Computed values

| Formula | Symmetry | Case | Theory | Mean distance from B to 3 C neighbours (for the defect's B) [Å] |
|---|---|---|---|---|
| 4H-SiC | P6_3mc | B at an interstitial site, 4H structure, net charge +2, C3v-symmetric geometry | RPBE at r2SCAN's lattice | 1.673 |